First-principles data

With DFT-HSE06, we obtain for a single B atom adsorbed on a suspended 2H-MoS₂ monolayer (remark: the same atoms are lower as another defect; not checked against measurements) a formation energy when neutral (from α-B) of 3.48 eV. With DFT-HSE06, we obtain for V_Se–N_Se vacancy–substitution complex, coplanar, in isolated monolayer 2H-WSe₂ (remark: not checked against measurements) a formation energy when neutral (from N2 gas and solid Se) of 4.48 eV.